{"formula": "CaCuF5", "sg": "P21/c", "xc": "DFT-r2SCAN", "electron effective mass along the c axis [m_0]": 1.9, "electron effective mass along the b axis [m_0]": 40}
{"formula": "KMn(HSO4)(SO4)·2H2O", "sg": "No. 1", "xc": "r2SCAN+U", "effective electron mass at 14° to the [1−1−1] direction [m_0]": 0.51, "effective electron mass at 9° to the [01−1] direction [m_0]": 0.53, "effective electron mass at 26° to the [111] direction [m_0]": 0.56}
{"formula": "LiYHf2N4", "sg": "No. 63", "xc": "DFT-r2SCAN", "electron effective mass along [100] [m_0]": 0.24, "electron effective mass along the c axis [m_0]": 0.65, "electron effective mass along the b axis [m_0]": 0.74}
{"formula": "La2P3N7", "sg": "No. 15", "xc": "DFT-r2SCAN", "effective electron mass at 17° to the a* axis [m_0]": 1.1, "electron mass transverse to that direction [m_0]": 2.1}
{"formula": "RaFe2Se3", "sg": "No. 6", "xc": "r2SCAN+rVV10", "effective electron mass at 5° to the a* axis [m_0]": 4.4, "electron effective mass along the b axis [m_0]": 12, "me* at 5° from c [m_0]": 22}
{"formula": "Rb3U2NpTe6", "sg": "No. 12", "xc": "r2SCAN+rVV10", "electron effective mass along [100] [m_0]": 0.38, "electron effective mass along the b axis [m_0]": 0.50, "effective electron mass along c* [m_0]": 2.3}
{"formula": "MnSeO4 (manganese(II) selenate)", "sg": "No. 31", "xc": "r2SCAN+U", "electron effective mass along the c axis [m_0]": 0.47, "electron effective mass along the b axis [m_0]": 0.49, "electron effective mass along [100] [m_0]": 0.50}
{"formula": "Cd2GeS4", "sg": "I-42m", "xc": "r2SCAN+rVV10", "in-plane (ab) electron effective mass [m_0]": 0.24, "electron effective mass along the c axis [m_0]": 0.31}
{"formula": "La2CdO4", "sg": "No. 12", "xc": "DFT-r2SCAN", "electron effective mass along the b axis [m_0]": 0.67, "effective electron mass at 8° to the [10−1] direction [m_0]": 0.70, "effective electron mass at 12° to the [101] direction [m_0]": 0.82}
{"formula": "SrMn3(PO4)3", "sg": "No. 74", "xc": "r2SCAN+U", "electron effective mass along [100] [m_0]": 0.74, "electron effective mass along the c axis [m_0]": 1.0}
{"formula": "CsGaCr2O8", "sg": "No. 12", "xc": "DFT-r2SCAN", "electron effective mass along the b axis [m_0]": 2.6, "electron effective mass along [100] [m_0]": 3.6}
{"formula": "EuY2TaO7", "sg": "No. 63", "xc": "DFT-r2SCAN", "electron effective mass along [100] [m_0]": 13, "electron effective mass along the b axis [m_0]": 34}